Calculated properties

Crystal  System  Theory  Remark  Cu 2p3/2 binding energy shift relative to the substrate peak [eV]
bare Cu₂O(111) surface  surface Cu atom (bonded to O; 2.8 Å below the adsorbate-free surface's top heavy atom) beside reacted Si2Cl6 (split into Cl4Si2 (on Cu and O) and 2 × Cl (on Cu)), coverage 0.81 × 10¹⁴ cm⁻²  PBEsol ΔSCF on r2SCAN+rVV10 geometries  its lab check passed, but had no case like this; another termination may be more stable; the surface is metastable, as it has a lower form; other products may be lower; less sure, as electrons probably drifted into a level that the hole pulls down; less sure for a transition metal in a compound  -0.13